First-principles data

According to r²SCAN+rVV10, a random mixed crystal of V0.067Hg0.933Se (No. 216) has a mean atomic volume of 29 A^3/atom.